Calculated properties

Formula & System & Theory & Number of severed backbonds in the slab cell \\
\hline
SrO-terminated, hydroxylated and reconstructed tetragonal SrTiO3(001) surface with two-Sr-bridging OH and lattice OH, after exchanging 0.8 OH per nm² for Cl & surface unit cell of 1.21 nm² & r2SCAN+rVV10 & 0 \\